With HSE06 on r²SCAN geometries, we obtain for an extra Fe atom in hydrogenated amorphous silicon carbonitride (SiCN:H) with 39% H (Fermi level at mid-gap) (remark: not checked against measurements; the glass is a bond-switching model) an equilibrium charge state of 0.00 e.